crystal	space group	system	functional	remark	result
CH2As4	P1, #1	-	r2SCAN+D3(BJ)	-	hole effective mass (harmonic mean over directions) 0.923 m₀
CsRbSn2O3	R-3m, #166	-	r2SCAN-L	-	hole effective mass (harmonic mean over directions) 0.279 m₀
Ta2SnO6	C2/m, #12	-2.4% biaxial strain in (001), no Poisson relaxation	r²SCAN	-	hole effective mass (harmonic mean over directions) 1.539 m₀; E_strained − E_unstrained 16.93 meV atom⁻¹; average in-plane stress (tensile positive) -7.657 GPa
C3NH5Cl	-	2D sheet	SCAN	doubtful	hole effective mass (harmonic mean over directions) 2.818 m₀
Al4B3N6P	R3m	-	r²SCAN	-	hole effective mass (harmonic mean over directions) 0.368 m₀
Ba3As2O8	R-3m, #166	-	TASK	-	hole effective mass (harmonic mean over directions) 2.515 m₀
GeSi2O6	C222, #21	-	GGA-PBEsol	doubtful	hole effective mass (harmonic mean over directions) 3.003 m₀
CoSb2-type IrN2	-	under uniaxial strain of +1% in the [010] direction, other dimensions fixed	GLLB-SC	-	hole effective mass (harmonic mean over directions) 0.396 m₀
InAl5N6	P3m1, #156	-	GLLB-SC	doubtful: the differences between the cells may be largely numerical noise or rounding	hole effective mass (harmonic mean over directions) 0.989 m₀
SiH4	I-43m, #217	under biaxial strain of -2.4% in the (111) plane	optPBE-vdW	doubtful	hole effective mass (harmonic mean over directions) 1.425 m₀
RbTlZn2As2	P-3m1	-	GGA-PBEsol	-	hole effective mass (harmonic mean over directions) 0.382 m₀
Mg2TaN3	C2/c	-0.75% uniaxial strain along [010]	DFT-LDA	-	hole effective mass (harmonic mean over directions) 0.599 m₀
Na3VTe4	P-43m, #215	lattice parameters set to Ag3VTe4 values	GGA-PBEsol	-	hole effective mass (harmonic mean over directions) 1.083 m₀
AgInSe2	P42/m	-	r²SCAN	-	hole effective mass (harmonic mean over directions) 0.823 m₀
NiAs-type MgTe	-	under biaxial strain of +3% in the (0001) plane	DFT-LDA	-	hole effective mass (harmonic mean over directions) 0.236 m₀; E_strained − E_unstrained 14.68 meV atom⁻¹; average in-plane stress (tensile positive) 2.945 GPa
Na5CuO2Te	P4/mmm, #123	+1.2% shear deformation between [100] and [001]	GGA-PBEsol	-	hole effective mass (harmonic mean over directions) 1.175 m₀; E_strained − E_unstrained 0.097 meV atom⁻¹; stress in shear 0.128 GPa